First-principles data

SnSSe stacked AbC BaC on a SnSe2 layer, its S side down and Se side up (S-Sn-Se), atomic planes listed from the bottom, A/B/C for anions, layers strained to share one in-plane unit cell
functional: HSE06-D3(BJ) on r2SCAN+rVV10 geometries
remark: not checked against measurements
potential step (top vacuum minus bottom vacuum): 248.9 mV

bilayer of boron phosphide on MoSSe (Se-Mo-S from the bottom) in AbA Bc stacking, atomic planes listed from the bottom, A/B/C for anions, layers strained to share one in-plane unit cell
functional: HSE06-D3(BJ) on r2SCAN+rVV10 geometries
remark: not checked against measurements
potential step (top vacuum minus bottom vacuum): -609.8 mV

a parallel bilayer of CdI2-type ZnBr2 on SnSe2 midway between AbC AbC and AbC BcA stacking, sites lettered from the bottom, anions in capitals, strained to a common lattice
functional: HSE06-D3(BJ) on r2SCAN+rVV10 geometries
remark: not checked against measurements
potential step (top vacuum minus bottom vacuum): 66.9 mV